First-principles data

DD-r²SCAN predicts that a F interstitial neighboring Si-site Mg in 4H-SiC (ground-state structure at each charge state q) (remark: not checked against measurements) has a lowest principal value of the elastic dipole (positive if it expands the crystal) (charge 0) of 17.2 eV, a middle principal value of the elastic dipole (positive if it expands the crystal) (charge 0) of 21.1 eV and a highest principal value of the elastic dipole (positive if it expands the crystal) (charge 0) of 28.6 eV. r2SCAN meta-GGA predicts that a Cu interstitial neighboring Hf-site Ba in monoclinic HfO₂ in No. 14 (ground-state structure at each charge state q) (remark: not checked against measurements) has a lowest principal value of the elastic dipole (positive if it expands the crystal) (charge -3, Fermi level at the valence band top) of 28.0 eV, a middle principal value of the elastic dipole (positive if it expands the crystal) (charge -3, Fermi level at the valence band top) of 36.6 eV and a highest principal value of the elastic dipole (positive if it expands the crystal) (charge -3, Fermi level at the valence band top) of 57.4 eV.